Computed values

Q: What does rev-vdW-DF2 give for an EtCp overlayer on the (10-15) face of ruthenium (1.69 nm² surface supercell)?
A: The work function at an adsorbate density of 2.4 nm⁻² is 3.58 eV, the average Bader charge per adsorbate at a coverage of 2.4 nm⁻² is -0.41 e, the work function at an adsorbate density of 3.0 nm⁻² is 3.76 eV, the average Bader charge per adsorbate at a coverage of 3.0 nm⁻² is -0.37 e, the work function at an adsorbate density of 4.1 nm⁻² is 3.72 eV and the average Bader charge per adsorbate at a coverage of 4.1 nm⁻² is -0.41 e.

Q: What does rev-vdW-DF2 give for Rh(211) slab with an Al(CH3) adsorbate layer (1.07 nm² surface supercell)?
A: The work function at an adsorbate density of 7.5 nm⁻² is 4.79 eV, the average Bader charge per adsorbate at a coverage of 7.5 nm⁻² is 1.22 e, the work function at an adsorbate density of 8.4 nm⁻² is 4.76 eV, the average Bader charge per adsorbate at a coverage of 8.4 nm⁻² is 1.22 e, the work function at an adsorbate density of 9.4 nm⁻² is 4.66 eV and the average Bader charge per adsorbate at a coverage of 9.4 nm⁻² is 1.22 e.

Q: What does rev-vdW-DF2 give for copper (111) substrate carrying an adsorbed layer of atomic chlorine (0.9 nm² surface supercell) (remark: at best metastable in rev-vdW-DF2; lies above a mixture of thinner and denser layers in rev-vdW-DF2)?
A: The work function at an adsorbate density of 11.1 nm⁻² is 6.61 eV and the average Bader charge per adsorbate at a coverage of 11.1 nm⁻² is -0.40 e.

Task: estimate the rev-vdW-DF2 result for molybdenum (111) substrate carrying an adsorbed layer of atomic hydrogen (1.2 nm² surface supercell).
Answer: work function at an adsorbate density of 0.8 nm⁻² 4.28 eV, average Bader charge per adsorbate at a coverage of 0.8 nm⁻² -0.44 e, work function at an adsorbate density of 2.5 nm⁻² 4.30 eV, average Bader charge per adsorbate at a coverage of 2.5 nm⁻² -0.44 e, work function at an adsorbate density of 5.8 nm⁻² 4.37 eV and average Bader charge per adsorbate at a coverage of 5.8 nm⁻² -0.43 e